Task: estimate the PBEsol+SOC result for tetragonal Al2CoSc (space group P4/mmm).
Answer: DOS near EF (about ±0.4 eV) 0.748 states/eV per atom

Task: estimate the LDA result for orthorhombic BiSbO3 (space group Pna21).
Answer: cell volume per atom 16.6 A^3/atom

Task: estimate the PBEsol result for RbVSe2 (space group I-4m2) (remark: without LO-TO splitting).
Answer: highest Γ-point phonon frequency 282 cm⁻¹

Task: estimate the HSEsol result for Sn2GeSi (space group C2) (-1.2% uniaxial strain along [100]).
Answer: computed band gap 0.42 eV

Task: estimate the PBEsol result for Zn2VO4 (space group C2/m).
Answer: longitudinal wave velocity of the polycrystalline aggregate 5.273 km/s, vt (polycrystal) 2.643 km/s and θD from elastic constants 394.9 K

Task: estimate the HSE06 result for cubic AlRuBa2O6 (space group Fm-3m) (remark: not the ground state).
Answer: computed band gap 1.88 eV

Task: estimate the r2SCAN+D3(BJ) result for tetragonal GaLiSiSe4 (space group I-4).
Answer: average electronic part of the relative permittivity 5.434, directionally averaged long-wavelength refractive index 2.331 and Δn (ne − no) 0.047

Q: What does MACE-MPA-0 (machine-learned potential) give for tetragonal GaAgPtPd (space group I4/mmm) (+1% (001) biaxial strain)?
A: The cell volume per atom is 15.9 A^3/atom.

Q: What does GAM give for KPN2 (space group Fd-3m)?
A: The Hill-averaged Poisson ratio is 0.245, the longitudinal wave velocity of the polycrystalline aggregate is 10.17 km/s, the vt (polycrystal) is 5.910 km/s and the θD from elastic constants is 832.4 K.

Task: estimate the HSE06 result for orthorhombic AlCdIr2 (space group Cmmm).
Answer: computed band gap 0.00 eV

Task: estimate the r2SCAN result for monoclinic In4Ag3CdSr4 (space group Pm).
Answer: formation enthalpy -0.48 eV per atom

Task: estimate the PBEsol result for monoclinic Ge2SnS4 (space group C2/m).
Answer: crystal density 4.276 g/cm^3, ⟨dNN⟩ 2.521 Å, a-axis lattice constant 14.29 Å, b lattice parameter 3.690 Å, length of lattice vector c 6.439 Å and conventional unit-cell parameter β 116.2 deg